We ran DD-PBE0 on HSE06 geometries on the Mn(Ti) defect in rutile (TiO2) (charge 0, spin 3/2, about D2h symmetry, nucleus: Ti with 6 O at 1.93 to 1.99 Å, 2.93 Å from the atom with the most spin, mean of 2 alike) (remark: not checked against measurements) and found that its quadrupole coupling constant eQV_zz/h for titanium-47 is -20.5 MHz.

When a threefold-coordinated Si atom with one dangling bond and three Si neighbours, near the interface between HfSiO4 and Si(001) (0.6 Å into the Si from interface 1, the upper (001) face of Si against HfSiO4, total charge 0, reaction: Si• + HF → Si-F + H) is calculated with HISS (remark: one path at one site in one model; not checked against measurements), the reaction energy from isolated reactants to isolated products is 0.36 eV.

When an O atom (neighbours Ga at 1.91 Å (which has 5 O), In at 2.07 Å (5 O), In at 2.17 Å (5 O); 2.17 Å from the defect) at an O vacancy (charge 0; the missing O was bonded to 3 In and 1 Ga; nearest metals In at 1.8 Å, In at 2.0 Å, Ga at 2.1 Å, In at 2.7 Å and Ga at 3.7 Å) in amorphous InGaO_x (In/Ga = 3/1) (1 eV smearing, energy calibration from the experimental ZnO peak position) is calculated with LAK with a full core hole on r2SCAN geometries (remark: such values missed their lab check; a learned potential made the glass; it may ionize in a larger cell), the O K-edge absorption onset at a cross section of 0.25 Mb is 530.80 eV, the center of gravity of the O K-edge absorption from 528 to 548 eV is 538.11 eV, the O K-edge NEXAFS peak position (1st of 3) is 533.2 eV, the O K-edge absorption peak energy (2nd of 3 peaks) is 536.3 eV and the O K-edge absorption peak energy (3rd of 3 peaks) is 538.8 eV.

We ran HSE06 on r2SCAN+rVV10 geometries on magnesium and niobium co-doped tetragonal-phase Hf0.5Zr0.5O2 (P42/nmc), at 6.25% and 12.5% of cation sites, respectively (σ = 0, single SQS configuration, Hf13Zr13Nb4Mg2O64) (remark: not checked against measurements; the tetragonal cell is distorted, and is tetragonal only on average) and found that its highest occupied state relative to that of the ferroelectric Pca2_1 phase (anion alignment) is -0.24 eV and its anion-aligned conduction band edge, with the polar Pca21 phase's conduction band edge as zero is -0.07 eV.

When Hf on Ge's site next to Si on Ge's site in α-quartz GeO2 (space group P3121) (charge +1, spin 1/2, about C1 symmetry, nucleus: O with 1 Si at 1.60 Å and 1 Ge at 1.76 Å, 2.53 Å from the atom with the most spin) is calculated with r2SCAN on HSE06 geometries (remark: HSE06, which gave the structure, may spread the hole too far), the ¹⁷O quadrupolar coupling constant C_Q is -5.72 MHz and the ∫(ρ↑ − ρ↓) dV over the atom's Voronoi cell is 0.138 electrons.

When an O atom (bonded to 1 In, 1 Ga and 1 Zn; 2.69 Å from the defect) at an O vacancy holding one H (charge -1; as H on metal; the missing O was bonded to 2 In and 1 Zn; nearest metals In at 1.8 Å, In at 1.9 Å, Zn at 2.2 Å, Ga at 2.8 Å and Ga at 3.0 Å) in non-crystalline InGaZnO4 is calculated with DFT-r2SCAN (remark: not checked against measurements; a learned potential made the glass; the structure isn't a minimum in HSE06; it may ionize in a larger cell; metals trap two of the electrons, and in HSE06 such forms are almost never as stable as charge +1; without the cell's charged background, about 0.2 eV higher per unit of positive charge; with the core hole its sign may differ), the O 1s binding energy shift without final-state effects, relative to the O average in the defect-free film is 0.23 eV and the O 1s binding energy shift in the initial-state approximation, relative to the same atom without the defect is 0.18 eV.

When an N vacancy near the interface of a SiO2 layer on the polar faces of GaN (3.2-Å depth in GaN relative to interface 2, (000-1) (N-polar) GaN face adjoining SiO2, bonded to 4 Ga atoms) is calculated with DFT-HSE06 (remark: one site in one model; a metastable level; this method missed its lab check), the vertical trap level above E_V of GaN, charge state 0 → -1 is 3.73 eV, the relaxation energy after the vertical transition from charge 0 to -1 is 0.82 eV, the vertical trap level above E_V of GaN, charge state -1 → 0 is 2.08 eV, the relaxation energy after the vertical transition from charge -1 to 0 is 0.83 eV and the ΔQ (0/-1) is 3.8 amu^½ Å.

We ran rev-vdW-DF2 on RhCl(CO)2 adsorbate on RhSi(011) in the MnP structure type (axis setting b < a < c), Si-terminated and precovered with 20.2 Rh atoms per nm² (surface cell area 1.58 nm²) (remark: the surface itself rearranges; an adsorbed state may be short-lived; it may split as it lands) and found that its adsorbate net charge from Bader charge analysis is -0.75 e, its Δφ on adsorption is 0.49 eV and its highest-frequency harmonic mode of the adsorbate is 1812 cm⁻¹.

We ran ωB97M-V//r2SCAN+rVV10 on the etch step (*O)2SiF2 + HF(g) + NH3(g) → (*O)SiF3 + *OH + NH3(g) (HF breaking the Si-O back bond, with NH3 as the proton's relay) on α-quartz SiO2(0001) with 9.7 OH per nm², all in geminal Si(OH)2 pairs (1.44 nm² surface cell) (remark: r2SCAN+rVV10 missed its lab check on barriers; a barrierless path may exist; a higher saddle may lie on the way; the saddle covers only a later part of the step) and found that its activation energy from the adsorbed state is 0.99 eV and its energy of the transition state relative to the isolated reactants is -0.35 eV.

We ran dielectric-dependent r2SCAN hybrid on r2SCAN geometries on C on As's site at the Ga core of the Frank partial of vacancy type in GaAs (space group F-43m) (Burgers vector 1/3⟨111⟩, line along ⟨110⟩, fault plane (111), lowest core structure found, one defect per 16.0 Å of line) (remark: the same calculation in r2SCAN missed its lab check in Si; includes the potential of a charged line, which depends on the cell) and found that its binding energy to the dislocation in charge state -1 (positive = attractive) is 0.40 eV.

We ran ωB97X-D3(BJ) on Ir(hfac)(CO)2(g) + CH3OH(g) → Ir(CH3O)(CO)2(g) + Hhfac(g) (Hhfac: hexafluoroacetylacetone (enol), hfac: hexafluoroacetylacetonate) and found that its Δ_rS(298 K, 1 bar) is 40.2 J/(mol K) and its ZPE contribution to the enthalpy of reaction is 0.1 kJ/mol.

We ran r2SCAN+rVV10 with HSE06 band edges on the Rh(Zn) defect in cubic ZnTe (best-case growth conditions for incorporation, μ_Rh = -0.35 eV and μ_Zn = -0.52 eV with the elemental standard states as zero) (remark: the defect may not keep this charge in a larger cell; not checked against measurements) and found that its formation energy in the -3 charge state with the Fermi level at the valence band maximum is 8.20 eV.